DFT results

Mg2AsI3Br4(01-13) [P-3]
functional: r2SCAN
surface energy: 0.09 J/m²

SiO2 (silicon(IV) oxide) [Immm], (0 1 3) face
functional: r2SCAN
remark: may be polar
surface energy: 1.13 J/m²
experiment: SiO2 (amorphous): mean surface energy = 0.26 J/m² (296 K, total surface energy, anhydrous, heat of solution)

CuN3 (cuprous azide) [I4_1/amd], (1 0 0) face
functional: r2SCAN+rVV10
surface energy: 0.17 J/m²

Ir2Sb3 (iridium antimonide) [P6_3/mmc], (0001) face
functional: PBEsol
surface energy: 0.63 J/m²

Ca2LaTi3N6 (calcium lanthanum titanium nitride) [Pmmn], (0 3 1) face
functional: r2SCAN
surface energy: 1.31 J/m²

ZrGeSb(0 0 1) [P4/nmm]
functional: r2SCAN+rVV10
surface energy: 1.08 J/m²

Ge3W2O12(11-20) [R-3c]
functional: r2SCAN
remark: perhaps lowered by a distortion
surface energy: 0.63 J/m²

YAg2Zn2(AsO4)3(0 0 1) [I4_1/acd]
functional: r2SCAN
surface energy: 1.04 J/m²